Computed values

When the (11-20) surface of rhombohedral Cd4ZnTe5 in R3m, No. 160 (terminated by Cd4ZnTe5 over Cd4ZnTe5) is calculated with r²SCAN+rVV10, the scalar surface stress ½ Tr f (positive if tensile) is 0.4 N/m.